Formula; Space group; System; Theory; Remark; Result
cubic Rh (rhodium); Fm-3m; Hf diffusing by the vacancy mechanism, replacing rhodium, with a rhodium-site vacancy as its partner; optB86b-vdW on r²SCAN geometries; the same calculation in r2SCAN missed its lab check on differences between solutes; "Ea for diffusion, equilibrium cv 3.73 eV; activation energy of diffusion at a fixed vacancy concentration 1.69 eV"
amorphous gallium-zinc oxide (5:1 Ga:Zn); -; Ga atom (bonded to 5 O at 1.84 to 2.18 Å), non-defective cell, melt-quench realization 2; HSE06 on r²SCAN geometries; "such values missed their lab check; a learned potential made the glass; the sign means little, as η is near 1"; quadrupole interaction constant C_Q of the ⁷¹Ga nucleus 15.9 MHz
Cr–Hg pair (neutral atoms, isolated); -; pair energy minus the sum of the isolated-atom energies, lowest state found; scalar-relativistic Hartree-Fock; not checked against measurements; "pair interaction energy at an interatomic distance of 0.3 Å 10611.9 eV; pair interaction energy at an interatomic distance of 0.35 Å 7065.0 eV; pair interaction energy at an interatomic distance of 0.4 Å 4811.4 eV; pair interaction energy at an interatomic distance of 0.45 Å 3387.9 eV; pair interaction energy at an interatomic distance of 0.5 Å 2456.4 eV; pair interaction energy at an interatomic distance of 0.6 Å 1352.3 eV"
reaction Al(C2H5)(Cp)* → Al(C2H5)* + (Cp)* on Al-terminated Al3Ti(110); -; -; RPBE//rev-vdW-DF2; the saddle has no imaginary mode on a rigid slab; activation energy from the adsorbed reactant 0.16 eV
COH* dissociation into OH* and C* on Co(0001); -; -; harmonic transition-state theory on optB88-vdW//rev-vdW-DF2; the same calculation in rev-vdW-DF2 missed its lab check on barriers; "log10 kf(200 °C) in s⁻¹ -3.1; log10 kf(300 °C) in s⁻¹ -0.4; log10 kf(400 °C) in s⁻¹ 1.5; log10 of the reverse rate constant in s⁻¹ at 300 °C, per site at unit coverages -0.2"
monoclinic HfO2; P21/c; F on O's site next to interstitial F, in its lowest form at each charge; r2SCAN; not checked against measurements; "V_rel (q = -1, EF = VBM) 4.2 Å^3; relaxation volume (charge state -1, electron reservoir at the CBM) 3.4 Å^3"
gas-phase ion-pair formation e⁻ + SiMe2Cl2 → SiMe2Cl⁺ + Cl⁻ + e⁻; -; -; CCSD(T)//ωB97X-D3(BJ); not checked against measurements; thermochemical onset at 0 K 8.14 eV
gaseous Ir(OH)2; -; name: dihydroxoiridium; ωB97M-V//ωB97X-D3(BJ); "a ground state's spin is unsure; spin-contaminated"; 2S+1 (ground state) 2
gas-phase ion-pair formation e⁻ + TiCp2Cl2 → TiCpCl2⁺ + Cp⁻ + e⁻; -; -; ωB97M-V//ωB97X-D3(BJ); not checked against measurements; thermochemical onset at 0 K 8.26 eV
amorphous Al2O3 with 7.2 OH per nm²; -; "surface O atom (bonded to H and 2 Al; accepting an H bond from O, donating an H bond to Cl; 2.5 Å below the adsorbate-free surface's top heavy atom) beside intact adsorbed TaCl5, coverage 0.90 per nm²"; r²SCAN+rVV10; "one small patch, and a learned potential made the glass; the surface is metastable, as it has a lower form; a bond of the surface opens"; "d(O–H) 1.00 Å; shortest O–Al bond length 1.80 Å; longest O–Al bond 1.82 Å; length of the hydrogen bond donated to chlorine, measured between H and the acceptor 1.96 Å; H···A distance as acceptor A in O–H···A 1.87 Å"
amorphous multicomponent oxide with In, Ga and Zn cations in a mole ratio of 5:1:3; -; "O atom (bonded to 3 In and 1 Zn; 2.80 Å from the defect) at an O vacancy holding one H (charge +1; as H on metal; the missing O was bonded to 3 In and 1 Zn; nearest metals In at 2.0 Å, In at 2.2 Å, Zn at 2.2 Å, In at 2.7 Å and In at 3.5 Å)"; HSE06 on r²SCAN geometries; "such values missed their lab check; a learned potential made the glass; the sign means little, as η is near 1"; electric quadrupole coupling constant C_Q of the O-17 nucleus 1.45 MHz
bare W(110) surface; -; "surface W atom (bonded to 10 W, and to O and C of the adsorbate; 0.1 Å above the adsorbate-free surface's top heavy atom; one of 2 alike) beside reacted CO2 (split into CO (on W) and O (on W)), adsorbed at a surface density of 0.88 × 10¹⁴ per cm²"; r²SCAN on r²SCAN+rVV10 geometries; other products may be lower; "ground-state QTAIM charge of W 0.39 e; QTAIM charge of W in the presence of the core hole, including the hole's charge -0.17 e; initial-state ΔBE(W 4f7/2) range across like atoms (max − min) 0.29 eV"